DFT results

(110)-oriented copper cobaltite surface (I41/amd); r2SCAN meta-GGA; γ_surf 1.64 J/m2
La6BiS7 (R3), (01-12) surface; r2SCAN meta-GGA; γ_surf 0.68 J/m2
(102)-oriented HfTa2TeO10 surface (I-4m2); r2SCAN meta-GGA (remark: may be polar); γ_surf 1.26 J/m2
(100)-oriented Te4S surface (C2); r2SCAN+rVV10; γ_surf 0.24 J/m2
(103)-oriented ordered CdTe0.5S0.5 surface (I-42d); r2SCAN meta-GGA; γ_surf 0.44 J/m2
(21-31)-oriented intermetallic Fe3Ni surface (R-3m); r2SCAN meta-GGA; γ_surf 2.58 J/m2
(10-1)-oriented Cs2BeGeTe4 surface (C2/c); r2SCAN+rVV10; γ_surf 0.26 J/m2
(001)-oriented intermetallic Li2Ti6Zn surface (I4/mmm); r2SCAN+rVV10; γ_surf 0.96 J/m2
stannite Cu2CdSiTe4 (I-42m), (103) surface; r2SCAN meta-GGA; γ_surf 0.41 J/m2
Cu2GaAlSe4 (copper gallium aluminum selenide) (I-4), (110) surface; r2SCAN meta-GGA; γ_surf 0.45 J/m2
MoOsB4 (molybdenum osmium boride) (Pmma), (102) surface; r2SCAN meta-GGA; γ_surf 3.49 J/m2
Sc2Ti5Ge2N10 (P-3m1), (0001) surface; r2SCAN meta-GGA; γ_surf 0.07 J/m2
(112)-oriented aluminum fluoride oxide surface (Cmcm); r2SCAN meta-GGA; γ_surf 1.04 J/m2
Mo6IrSi (molybdenum iridium silicide) (Pm-3), (100) surface; DFT (PBEsol); γ_surf 2.98 J/m2
ThRu3C (thorium ruthenium carbide) (Pm-3m), (221) surface; r2SCAN+rVV10; γ_surf 2.66 J/m2
(310)-oriented magnesium scandium sulfide thiospinel surface; r2SCAN+rVV10; γ_surf 0.92 J/m2
(100)-oriented SiTe2O8 surface (P2); r2SCAN meta-GGA; γ_surf 1.22 J/m2
Sc3C4 (P4/mmm), (110) surface; r2SCAN meta-GGA; γ_surf 1.22 J/m2
NaPbP (sodium lead phosphide) (P63mc), (10-13) surface; r2SCAN+rVV10 (remark: may be polar); γ_surf 0.64 J/m2
KSbO3 (R-3), (0001) surface; r2SCAN+rVV10; γ_surf 0.38 J/m2
(0001)-oriented MoAs2Te2 surface (P3m1); r2SCAN meta-GGA; γ_surf 0.03 J/m2
In5S7 (C2/m), (20-3) surface; r2SCAN meta-GGA (remark: perhaps lowered by a distortion); γ_surf 0.21 J/m2
(1-11)-oriented CsMoOBr3F2 surface (P-1); r2SCAN+rVV10 (remark: perhaps lowered by a distortion); γ_surf 0.11 J/m2
Ni2RhIr2 (Immm), (013) surface; r2SCAN meta-GGA; γ_surf 2.45 J/m2